4H-silicon carbide, Zn_Si, 4H polytype, charge -1, spin 1/2, on the hexagonal site of Si, about Cs symmetry, nucleus: C with 3 Si at 1.82 to 1.83 Å and 1 Zn at 2.00 Å, 3.35 Å from the atom with the most spin, mean of 2 alike by HSE06 => principal ¹³C hyperfine value (smallest in size) 0.09 MHz, principal ¹³C hyperfine value (middle in size) 0.57 MHz, principal ¹³C hyperfine value (largest in size) 21.7 MHz, core-polarization part of the isotropic ¹³C hyperfine coupling -8.05 MHz